First-principles data

compound	symmetry	method	states at the Fermi level [per eV per atom]
orthorhombic Ga3Ca7N2	Cmmm	r²SCAN	0.46